DFT results

1. AlAs6Ga3In6P4 in Pm: DFT-PBEsol volume 24.9 Å³/atom
2. Au2InSb in R-3m: DFT-PBEsol volume 22.3 Å³/atom